Simulation summary

## Cu6Zn6In (C2/m), neutral Cu-on-Zn antisite defect (site 3 of 3), pure-element reservoirs, 26-atom supercell
HSE results
remark: doubtful: it includes the strain energy of another functional's geometry
formation energy: 0.17 eV

## SrInN (P4/nmm)
r²SCAN results
unit-cell edge length a: 3.884 Å
cell parameter along the c axis: 8.291 Å
mass per unit volume: 5.745 g cm⁻³
mean nearest-neighbor separation: 2.231 Å
shortest interatomic contact: 2.070 Å